Simulation summary

CH2C(C)CH2 adspecies on the Al termination of Ni2Al3(10-11); rev-vdW-DF2; minimum adsorbate–surface C–Al distance: 1.95 Å; longest carbon-carbon bond length in the adsorbate: 1.46 Å; longest C-H bond length in the adsorbate: 1.10 Å
strontium interstitial in amorphous Si2N2O, E_F at midgap; DD-PBE0 on r²SCAN geometries (remark: not checked against measurements; a learned potential made the glass; no lower charge was tried; the guest binds to a flaw of the glass in some cells); thermodynamically stable charge state: 2 e
the reaction HfI4(g) + 4 SiH4(g) → HfSi2(s) + 2 SiI2(g) + 8 H2(g); r²SCAN+rVV10//rev-vdW-DF2 (remark: this method missed its lab check, putting depositions too far uphill); reaction energy (electronic): 3.55 eV; free energy of reaction, ΔG_r, at 200 °C and a partial pressure of 1 bar for each gas: 0.49 eV; free energy of reaction, ΔG_r, at 300 °C and a partial pressure of 1 bar for each gas: -0.08 eV; free energy of reaction, ΔG_r, at 400 °C and a partial pressure of 1 bar for each gas: -0.67 eV
2H-stacked WSe2 (P63/mmc) in which osmium substitutes for 4.17% of the tungsten atoms (impurity density 6.7×10²⁰ cm⁻³), bulk layered crystal, periodic neutral dopants, undoped r2SCAN+rVV10 lattice, site symmetry mm2, no SOC; LAK on r²SCAN+rVV10 geometries (remark: not checked against measurements); conduction electron group velocity as a fraction of the undoped band's at the filling level for one electron per dopant atom, corrected for folding by the dopant superlattice: 1.02; spectral weight of the unfolded conduction band at the level corresponding to one electron per dopant: 72 %; Os-derived fraction of the conduction band (CB) at the nominal Fermi level for one electron per impurity: 7.0 %; site-projected conduction-band weight (replaced atom, before doping, at the level reached with one electron per dopant): 3.2 %
B2Ti [No. 191], Nb_Ti, chemical potentials bounded by the elemental phases or spontaneous vacancy formation, competing compounds not considered; RPBE on r²SCAN geometries (remark: not checked against measurements; may not be converged with the cell's size); solution energy of Nb under Ti-rich conditions, relative to bulk Nb: 0.70 eV; solution energy of Nb under B-rich conditions, relative to bulk Nb: -2.41 eV
aluminum substituted on an Mo site at the coincidence interface of tetragonal MoSi2(110) with TiN(001), solute replacing Mo, d = 1.4 Å from the interface plane, solute density 1/1.06 nm⁻², coincidence cell 6:12, twist 1.7°, ε(TiN) = 2.7%, -3.8%; DFT-r2SCAN (remark: not checked against measurements; an idealized interface, with no sites tried inside the TiN; a lower, rearranged form isn't counted); E_seg vs. substitutional solute in bulk MoSi2 (E_seg < 0: segregation favored): -1.90 eV
amorphous Ga-Zn oxide (Ga:Zn = 2:1), O atom (neighbours Ga at 1.84 Å (which has 4 O), Ga at 1.88 Å (4 O), Ga at 1.92 Å (5 O); 1.85 Å from the defect) at an O vacancy (charge +2; the missing O was bonded to 2 Ga and 1 Zn; nearest metals Ga at 1.9 Å, Ga at 2.2 Å, Zn at 2.5 Å, Ga at 3.4 Å and Ga at 3.5 Å); HSE06 on r²SCAN geometries (remark: such values missed their lab check; a learned potential made the glass); C_Q (e²qQ/h) of ¹⁷O: 5.64 MHz; asymmetry parameter η of the electric field gradient tensor: 0.46
amorphous In-Ga-Zn-O (In:Ga:Zn = 1:2:1), O atom (bonded to 1 In, 2 Ga and 1 Zn at 1.88 to 2.30 Å), non-defective cell, melt-quench realization 6; HSE06 on r²SCAN geometries (remark: such values missed their lab check; a learned potential made the glass); C_Q (e²qQ/h) of ¹⁷O: -3.16 MHz
NTa [No. 187], free-standing 1.3 nm thick (0001) film, ordered array of 6.7 oxygen adatoms per nm² on the upper face of 9 atomic layers ending in tantalum on both sides; PBEsol on rescaled r²SCAN geometries (remark: a slightly lower magnetic state may exist); DOS at E_F per conductor atom: 0.304 states/(eV atom)
amorphous Ga-Zn oxide (Ga:Zn = 1:2), Zn atom (neighbours O at 1.86, 1.99 and 2.07 Å; H at 1.67 Å; nearest metal Zn at 2.56 Å; 1.67 Å from the defect) at an O vacancy holding two H (charge 0; as two H on metals; the missing O was bonded to 1 Ga and 3 Zn; nearest metals Zn at 2.0 Å, Ga at 2.2 Å, Zn at 2.3 Å, Zn at 2.3 Å and Ga at 3.3 Å); DFT-r2SCAN (remark: such values missed their lab check; a learned potential made the glass); ⁶⁷Zn quadrupole coupling constant (C_Q): -26.4 MHz; asymmetry parameter η of the electric field gradient tensor: 0.64
Si-O bond cleavage in Si(OSiH3)3-OH by H2O(aq) aided by AcOH, with Si(OSiH3)3-OH as a model cluster for SiO2, 1 M etchant, 3 more waters treated explicitly, associative channel, distinct from the lowest-lying path found; PBE0-D3(BJ)/SMD//B3LYP-D4 (remark: this method missed its lab check); overall free-energy barrier ΔG‡ (25 °C, largest climb from the reactants or any earlier minimum): 70.9 kJ/mol
NiSi [No. 62], free-standing 1.28 nm thick (100) film, 20-atomic-layer slab, Si-terminated on both sides, unrelaxed spacing of 0.87 Å to the subsurface Ni layer, ordered F adlayer of 5.4 atoms/nm² on the top surface; RPBE on rescaled r²SCAN geometries (remark: not checked against measurements); surface binding energy per adsorbed F atom with respect to ½ F2 (negative if favourable, not ZPE-corrected): -3.99 eV
atomistic model 2 of SiO2 on the (111) surface of silicon, Si dangling bond (backed by three Si, a centre of the Pb family) (charge -1; 1.2 Å into the Si from the interface; nearest its centre are Si at 0.0 Å, Si at 2.4 Å and Si at 2.4 Å) in a stack; PBEsol on HSE06 geometries (remark: atoms' shifts narrowly missed their lab check; one small model of the interface); initial-state Si 2p binding energy shift due to the defect, for a single atom 0.0 Å from the defect centre: -1.05 eV; mean initial-state Si 2p core-electron binding energy shift (ΔCEBE) induced by the defect on 3 atoms lying 2.4 Å from its centre: -0.49 eV; initial-state O 1s binding energy shift due to the defect, for a single atom 3.5 Å from the defect centre: -0.36 eV; initial-state O 1s binding energy shift due to the defect, for a single atom 3.6 Å from the defect centre: -0.36 eV; mean initial-state Si 2p core-electron binding energy shift (ΔCEBE) induced by the defect on 2 atoms lying 3.7 Å from its centre: -0.38 eV; initial-state Si 2p binding energy shift due to the defect, for a single atom 3.8 Å from the defect centre: -0.37 eV
F_O in amorphous Ga-Zn oxide (Ga:Zn = 1:1); HSE06 (relaxed in HSE06) (remark: a learned potential made the glass; not checked against measurements); standard deviation over sites of the Fermi level, counted upwards from the conduction band minimum, at which the ion takes two electrons and parts into a neutral O vacancy and a distant ion (charge +1): 0.27 eV
diamond (C), (N_C + Sn_C) complex, charge -1, Cs symmetry, local vibrational mode: the only one, an asymmetric C-N-C stretch; DFT-r2SCAN; ν_harm(¹⁵N) − ν_harm(¹⁴N) for isotopic substitution of the defect N: -29.3 cm-1
gaseous ZnH(OtBu), name: (tert-butoxo)hydridozinc; G0W0@ωB97X-D3(BJ)//ωB97X-D3(BJ); vertical ionization energy from occupied level 1 (counted from the HOMO, degenerate levels as one): 9.6 eV